formula & space group & system & functional & remark & result & experimental value \\
\hline
monoclinic ordered H$_{2}$Mg$_{0.5}$Zn$_{0.5}$O$_{2}$ & C2/m & - & r2SCAN+D3(BJ) & - & lowest q = 0 optical phonon frequency ν$_{opt}$ (minus sign if imaginary) 151.1 cm⁻¹ & - \\
monoclinic Cd$_{3}$Pb$_{2}$Se$_{4}$Te & Cm & - & PET-OMat-S (machine-learned potential) & - & lowest q = 0 optical phonon frequency ν$_{opt}$ (minus sign if imaginary) 19.38 cm⁻¹ & - \\
rutile TiO2 & P42/mnm & +3.6% shear strain between [110] and [001] & GFN1-xTB (tight binding) & - & lowest q = 0 optical phonon frequency ν$_{opt}$ (minus sign if imaginary) -184.8 cm⁻¹ & - \\
trigonal LaAlP$_{2}$ & P3m1 & - & PET-OMAD-S (machine-learned potential) & - & lowest q = 0 optical phonon frequency ν$_{opt}$ (minus sign if imaginary) -33.44 cm⁻¹ & - \\
rhombohedral ordered Si$_{0.5}$Ge$_{0.5}$ & R$\bar{3}$m & (10$\bar{1}$0) biaxial strain, ε$_{∥}$ = +3%, ε$_{⊥}$ = 0 & Tersoff (force field) & - & lowest q = 0 optical phonon frequency ν$_{opt}$ (minus sign if imaginary) 142.2 cm⁻¹ & - \\
α-tungsten carbide & - & (0001) plane strained biaxially by -3% & PBEsol & - & lowest q = 0 optical phonon frequency ν$_{opt}$ (minus sign if imaginary) 615.1 cm⁻¹ & - \\
Mn2SiO4 & Fd-3m & - & rigid-ion Morse (force field) & not the ground state & lowest q = 0 optical phonon frequency ν$_{opt}$ (minus sign if imaginary) 138.2 cm⁻¹ & - \\
Cr3TlB4 & Pmmm & - & PET-OMat-S (machine-learned potential) & - & lowest q = 0 optical phonon frequency ν$_{opt}$ (minus sign if imaginary) 28.14 cm⁻¹ & - \\
trigonal SiC$_{3}$O$_{8}$ & P3m1 & - & SevenNet-l3i5 (machine-learned potential) & doubtful: it relaxed to a cell whose proportions differ from the given one's by over 8% & lowest q = 0 optical phonon frequency ν$_{opt}$ (minus sign if imaginary) -682.3 cm⁻¹ & - \\
silicon-XII & - & - & SCC-DFTB (tight binding) & - & lowest q = 0 optical phonon frequency ν$_{opt}$ (minus sign if imaginary) 133.6 cm⁻¹ & - \\
hexagonal TaMoN$_{2}$ & P$\bar{6}$m2 & - & PET-OMAD-S (machine-learned potential) & - & lowest q = 0 optical phonon frequency ν$_{opt}$ (minus sign if imaginary) 154.5 cm⁻¹ & - \\
tetragonal YNbO$_{2}$S$_{2}$ & P$\bar{4}$m2 & - & SevenNet-l3i5 (machine-learned potential) & - & lowest q = 0 optical phonon frequency ν$_{opt}$ (minus sign if imaginary) -188.8 cm⁻¹ & - \\
cubic Na$_{2}$InPb & F$\bar{4}$3m & - & PBEsol & - & lowest q = 0 optical phonon frequency ν$_{opt}$ (minus sign if imaginary) 69.73 cm⁻¹ & - \\
hexagonal carbon dioxide & P6$_{2}$22 & - & r2SCAN & - & lowest q = 0 optical phonon frequency ν$_{opt}$ (minus sign if imaginary) -260.7 cm⁻¹; one-third of the trace of the high-frequency dielectric tensor 3.158; isotropically averaged refractive index n(λ → ∞) 1.777; birefringence (n$_{e}$ − n$_{o}$) 0.001 & CO2 (solid, Pa-3): refractive index = 1.41 (at 589 nm) \\
1T-titanium diselenide & P$\bar{3}$m1 & (0001) biaxial strain, ε$_{∥}$ = +2%, ε$_{⊥}$ = 0 & rev-vdW-DF2 & - & lowest q = 0 optical phonon frequency ν$_{opt}$ (minus sign if imaginary) 136.1 cm⁻¹ & - \\
Ba2AgSb & Fm-3m & +2.25% shear strain between [110] and [001] & revPBE+D3(BJ) & - & lowest q = 0 optical phonon frequency ν$_{opt}$ (minus sign if imaginary) 64.71 cm⁻¹ & - \\
tetragonal Ta$_{2}$Cu & P4/mmm & - & PBE & - & lowest q = 0 optical phonon frequency ν$_{opt}$ (minus sign if imaginary) 48.76 cm⁻¹ & - \\
hexagonal LaIr$_{3}$Ge$_{2}$ & P6/mmm & uniaxial [1$\bar{1}$00] strain of +3%, laterally clamped & r2SCAN & - & lowest q = 0 optical phonon frequency ν$_{opt}$ (minus sign if imaginary) 44.03 cm⁻¹ & - \\
orthorhombic Ni$_{3}$Ag & Cmmm & - & PBE & - & lowest q = 0 optical phonon frequency ν$_{opt}$ (minus sign if imaginary) 98.35 cm⁻¹ & - \\
CsCl-type ruthenium monosilicide & - & uniaxial [110] strain of -3% & PET-MAD-S 1.6 (machine-learned potential) & - & lowest q = 0 optical phonon frequency ν$_{opt}$ (minus sign if imaginary) 206.5 cm⁻¹ & - \\
orthorhombic GaAlNP & Pmc2$_{1}$ & - & PBEsol & - & lowest q = 0 optical phonon frequency ν$_{opt}$ (minus sign if imaginary) 102.0 cm⁻¹ & - \\
orthorhombic Pd$_{3}$Li$_{3}$Al$_{2}$ & Pmm2 & - & PET-OMat-S (machine-learned potential) & - & lowest q = 0 optical phonon frequency ν$_{opt}$ (minus sign if imaginary) 82.83 cm⁻¹ & - \\
monoclinic NbSbO$_{5}$ & Cc & - & SevenNet-l3i5 (machine-learned potential) & - & lowest q = 0 optical phonon frequency ν$_{opt}$ (minus sign if imaginary) 108.9 cm⁻¹ & - \\
HfWNbC3 & P3m1 & - & PET-OMat-S (machine-learned potential) & - & lowest q = 0 optical phonon frequency ν$_{opt}$ (minus sign if imaginary) 87.15 cm⁻¹ & - \\
rhombohedral zinc metastannate & R32 & - & MACE-MPA-0 (machine-learned potential) & - & lowest q = 0 optical phonon frequency ν$_{opt}$ (minus sign if imaginary) 85.56 cm⁻¹ & - \\
GeS & - & sheet & MACE-MPA-0 (machine-learned potential) & - & lowest q = 0 optical phonon frequency ν$_{opt}$ (minus sign if imaginary) 82.75 cm⁻¹ & - \\
NiSe & P42/mmc & +3% uniaxial strain along [001], other dimensions held & PET-OMat-S (machine-learned potential) & - & lowest q = 0 optical phonon frequency ν$_{opt}$ (minus sign if imaginary) 127.5 cm⁻¹ & - \\
cubic trimolybdenum silicide & Fm$\bar{3}$m & lattice fixed to that of Fe$_{3}$Si & PET-OMat-S (machine-learned potential) & - & lowest q = 0 optical phonon frequency ν$_{opt}$ (minus sign if imaginary) 320.0 cm⁻¹ & - \\
orthorhombic RhCo$_{11}$ & Pmm2 & - & MACE-MPA-0 (machine-learned potential) & - & lowest q = 0 optical phonon frequency ν$_{opt}$ (minus sign if imaginary) 72.75 cm⁻¹ & - \\
hexagonal AgAl & P$\bar{6}$m2 & - & EAM (force field) & doubtful: it relaxed to a cell whose proportions differ from the given one's by over 8% & lowest q = 0 optical phonon frequency ν$_{opt}$ (minus sign if imaginary) 93.22 cm⁻¹ & - \\
tetragonal ordered In$_{0.5}$Ga$_{0.5}$Se & P4/mmm & - & MACE-MPA-0 (machine-learned potential) & - & lowest q = 0 optical phonon frequency ν$_{opt}$ (minus sign if imaginary) 44.59 cm⁻¹ & - \\
orthorhombic Ca$_{2}$CdSb & Amm2 & - & LDA & - & lowest q = 0 optical phonon frequency ν$_{opt}$ (minus sign if imaginary) 69.11 cm⁻¹ & - \\